First-principles data

HSE06 + SOC run on Cd4BeS5 (#82), p-type conduction finished: S (300 K, doping 1e+18 cm⁻³) = 589 uV/K, S (300 K, doping 1e+19 cm⁻³) = 392 uV/K, S (300 K, doping 1e+20 cm⁻³) = 210 uV/K, S (300 K, doping 1e+21 cm⁻³) = 75 uV/K
r2SCAN + SOC run on columbite-type ZnV2O6, CB electrons (remark: The electrons are so heavy that they may hop rather than move in bands, which the calculation assumes) finished: S (300 K, doping 1e+18 cm⁻³) = -696 uV/K, S (300 K, doping 1e+19 cm⁻³) = -498 uV/K, S (300 K, doping 1e+20 cm⁻³) = -303 uV/K, S (300 K, doping 1e+21 cm⁻³) = -134 uV/K
HSE06 + SOC run on SiNF (#31), CB electrons finished: S (300 K, doping 1e+18 cm⁻³) = -577 uV/K, S (300 K, doping 1e+19 cm⁻³) = -379 uV/K, S (300 K, doping 1e+20 cm⁻³) = -183 uV/K, S (300 K, doping 1e+21 cm⁻³) = -41 uV/K
r2SCAN + SOC run on LuCuO2 (#166), p-type conduction finished: S (300 K, doping 1e+18 cm⁻³) = 793 uV/K, S (300 K, doping 1e+19 cm⁻³) = 594 uV/K, S (300 K, doping 1e+20 cm⁻³) = 396 uV/K, S (300 K, doping 1e+21 cm⁻³) = 199 uV/K
r2SCAN + SOC run on Mg3MoO6 (#148), p-type conduction (remark: The holes are so heavy that they may hop rather than move in bands, which the calculation assumes) finished: S (300 K, doping 1e+18 cm⁻³) = 775 uV/K, S (300 K, doping 1e+19 cm⁻³) = 577 uV/K, S (300 K, doping 1e+20 cm⁻³) = 378 uV/K, S (300 K, doping 1e+21 cm⁻³) = 177 uV/K
HSE06 + SOC run on CsICl2 (#166), p-type conduction finished: S (300 K, doping 1e+18 cm⁻³) = 675 uV/K, S (300 K, doping 1e+19 cm⁻³) = 478 uV/K, S (300 K, doping 1e+20 cm⁻³) = 288 uV/K, S (300 K, doping 1e+21 cm⁻³) = 122 uV/K
HSE06 + SOC run on BaGe2S5 (Fd-3m), holes finished: S (300 K, doping 1e+18 cm⁻³) = 618 uV/K, S (300 K, doping 1e+19 cm⁻³) = 420 uV/K, S (300 K, doping 1e+20 cm⁻³) = 225 uV/K, S (300 K, doping 1e+21 cm⁻³) = 56 uV/K
r2SCAN + SOC run on NaDySe2 (#166), CB electrons finished: S (300 K, doping 1e+18 cm⁻³) = -526 uV/K, S (300 K, doping 1e+19 cm⁻³) = -330 uV/K, S (300 K, doping 1e+20 cm⁻³) = -149 uV/K, S (300 K, doping 1e+21 cm⁻³) = -41 uV/K
r2SCAN + SOC run on scheelite-type YVO4, CB electrons finished: S (300 K, doping 1e+18 cm⁻³) = -716 uV/K, S (300 K, doping 1e+19 cm⁻³) = -518 uV/K, S (300 K, doping 1e+20 cm⁻³) = -324 uV/K, S (300 K, doping 1e+21 cm⁻³) = -160 uV/K
r2SCAN + SOC run on CaCuTeF (P4/nmm), electrons finished: S (300 K, doping 1e+18 cm⁻³) = -676 uV/K, S (300 K, doping 1e+19 cm⁻³) = -478 uV/K, S (300 K, doping 1e+20 cm⁻³) = -283 uV/K, S (300 K, doping 1e+21 cm⁻³) = -116 uV/K
HSE06 + SOC run on AgMg2InSe4 (Cm), holes finished: S (300 K, doping 1e+18 cm⁻³) = 573 uV/K, S (300 K, doping 1e+19 cm⁻³) = 375 uV/K, S (300 K, doping 1e+20 cm⁻³) = 182 uV/K, S (300 K, doping 1e+21 cm⁻³) = 39 uV/K
HSE06 run on fergusonite SmNbO4, CB electrons finished: S (300 K, doping 1e+18 cm⁻³) = -603 uV/K, S (300 K, doping 1e+19 cm⁻³) = -408 uV/K, S (300 K, doping 1e+20 cm⁻³) = -231 uV/K, S (300 K, doping 1e+21 cm⁻³) = -94 uV/K
r2SCAN + SOC run on Ba3SnO4 (Pmn21), holes finished: S (300 K, doping 1e+18 cm⁻³) = 538 uV/K, S (300 K, doping 1e+19 cm⁻³) = 341 uV/K, S (300 K, doping 1e+20 cm⁻³) = 160 uV/K, S (300 K, doping 1e+21 cm⁻³) = 52 uV/K
r2SCAN + SOC run on sodalite-type Mg4P6N12S, CB electrons finished: S (300 K, doping 1e+18 cm⁻³) = -401 uV/K, S (300 K, doping 1e+19 cm⁻³) = -210 uV/K, S (300 K, doping 1e+20 cm⁻³) = -67 uV/K
r2SCAN + SOC run on Ba2Sr2P2O (#139), CB electrons (remark: The undoped crystal's own electrons and holes change the coefficient by 10 μV/K or more up to 10¹⁸ per cm³ at 900 K, and the second set's often at heavier doping and lower temperature too. Those values hang on the gap, and on giving electrons and holes the same relaxation time. r2SCAN usually makes a gap too narrow. HSE06 gives these bands a gap of 1.19 eV) finished: S (300 K, doping 1e+18 cm⁻³) = -356 uV/K, S (300 K, doping 1e+19 cm⁻³) = -172 uV/K, S (300 K, doping 1e+20 cm⁻³) = -52 uV/K
HSE06 + SOC run on CaAgSb (#62), p-type conduction finished: S (300 K, doping 1e+18 cm⁻³) = 276 uV/K, S (300 K, doping 1e+19 cm⁻³) = 110 uV/K, S (300 K, doping 1e+20 cm⁻³) = 37 uV/K
HSE06 run on KPrS2 (#166), p-type conduction finished: S (300 K, doping 1e+18 cm⁻³) = 561 uV/K, S (300 K, doping 1e+19 cm⁻³) = 364 uV/K, S (300 K, doping 1e+20 cm⁻³) = 179 uV/K, S (300 K, doping 1e+21 cm⁻³) = 72 uV/K
r2SCAN + SOC run on La2ZrS5 (#62), CB electrons finished: S (300 K, doping 1e+18 cm⁻³) = -470 uV/K, S (300 K, doping 1e+19 cm⁻³) = -276 uV/K, S (300 K, doping 1e+20 cm⁻³) = -110 uV/K, S (300 K, doping 1e+21 cm⁻³) = -28 uV/K
HSE06 + SOC run on PtBe5 (#216), CB electrons finished: S (300 K, doping 1e+18 cm⁻³) = -560 uV/K, S (300 K, doping 1e+19 cm⁻³) = -384 uV/K, S (300 K, doping 1e+20 cm⁻³) = -207 uV/K, S (300 K, doping 1e+21 cm⁻³) = -74 uV/K
HSE06 + SOC run on KSeO2F (#11), p-type conduction finished: S (300 K, doping 1e+18 cm⁻³) = 696 uV/K, S (300 K, doping 1e+19 cm⁻³) = 498 uV/K, S (300 K, doping 1e+20 cm⁻³) = 301 uV/K, S (300 K, doping 1e+21 cm⁻³) = 122 uV/K
HSE06 + SOC run on GaSnO(BO3) (Pnma), holes finished: S (300 K, doping 1e+18 cm⁻³) = 576 uV/K, S (300 K, doping 1e+19 cm⁻³) = 379 uV/K, S (300 K, doping 1e+20 cm⁻³) = 190 uV/K, S (300 K, doping 1e+21 cm⁻³) = 52 uV/K
HSE06 + SOC run on chalcopyrite In0.5Ga0.5Sb, CB electrons finished: S (300 K, doping 1e+18 cm⁻³) = -90 uV/K, S (300 K, doping 1e+19 cm⁻³) = -49 uV/K
r2SCAN + SOC run on SnTaNbO6 (#8), CB electrons finished: S (300 K, doping 1e+18 cm⁻³) = -559 uV/K, S (300 K, doping 1e+19 cm⁻³) = -362 uV/K, S (300 K, doping 1e+20 cm⁻³) = -177 uV/K, S (300 K, doping 1e+21 cm⁻³) = -56 uV/K
HSE06 + SOC run on La2Zr2O5Se2 (I4/mmm), holes finished: S (300 K, doping 1e+18 cm⁻³) = 462 uV/K, S (300 K, doping 1e+19 cm⁻³) = 264 uV/K, S (300 K, doping 1e+20 cm⁻³) = 78 uV/K, S (300 K, doping 1e+21 cm⁻³) = 27 uV/K
HSE06 + SOC run on Na3AlP2 (Ibam), holes finished: S (300 K, doping 1e+18 cm⁻³) = 679 uV/K, S (300 K, doping 1e+19 cm⁻³) = 481 uV/K, S (300 K, doping 1e+20 cm⁻³) = 283 uV/K, S (300 K, doping 1e+21 cm⁻³) = 103 uV/K
r2SCAN + SOC run on MgSiAsP (#24), p-type conduction finished: S (300 K, doping 1e+18 cm⁻³) = 415 uV/K, S (300 K, doping 1e+19 cm⁻³) = 238 uV/K, S (300 K, doping 1e+20 cm⁻³) = 144 uV/K, S (300 K, doping 1e+21 cm⁻³) = 83 uV/K
HSE06 + SOC run on ZnWN2 (#186), CB electrons finished: S (300 K, doping 1e+18 cm⁻³) = -496 uV/K, S (300 K, doping 1e+19 cm⁻³) = -303 uV/K, S (300 K, doping 1e+20 cm⁻³) = -141 uV/K, S (300 K, doping 1e+21 cm⁻³) = -47 uV/K
HSE06 + SOC run on BaSrAuP (#216), CB electrons finished: S (300 K, doping 1e+18 cm⁻³) = -476 uV/K, S (300 K, doping 1e+19 cm⁻³) = -281 uV/K, S (300 K, doping 1e+20 cm⁻³) = -112 uV/K, S (300 K, doping 1e+21 cm⁻³) = -33 uV/K
HSE06 + SOC run on NbO(PO4) (#33), CB electrons finished: S (300 K, doping 1e+18 cm⁻³) = -674 uV/K, S (300 K, doping 1e+19 cm⁻³) = -476 uV/K, S (300 K, doping 1e+20 cm⁻³) = -280 uV/K, S (300 K, doping 1e+21 cm⁻³) = -79 uV/K
r2SCAN + SOC run on Sr2Hf3O8 (#12), CB electrons finished: S (300 K, doping 1e+18 cm⁻³) = -577 uV/K, S (300 K, doping 1e+19 cm⁻³) = -380 uV/K, S (300 K, doping 1e+20 cm⁻³) = -197 uV/K, S (300 K, doping 1e+21 cm⁻³) = -66 uV/K
HSE06 + SOC run on Tl4V2O7 (#164), p-type conduction finished: S (300 K, doping 1e+18 cm⁻³) = 436 uV/K, S (300 K, doping 1e+19 cm⁻³) = 244 uV/K, S (300 K, doping 1e+20 cm⁻³) = 91 uV/K, S (300 K, doping 1e+21 cm⁻³) = 31 uV/K
HSE06 + SOC run on rock-salt GeSe (#225), CB electrons finished: S (300 K, doping 1e+18 cm⁻³) = -303 uV/K, S (300 K, doping 1e+19 cm⁻³) = -181 uV/K, S (300 K, doping 1e+20 cm⁻³) = -86 uV/K, S (300 K, doping 1e+21 cm⁻³) = -45 uV/K